DFT results

* FrK2Au3Sb2 (space group R-3m): PET-MAD-S 1.6 (machine-learned potential) volume 33 A^3/atom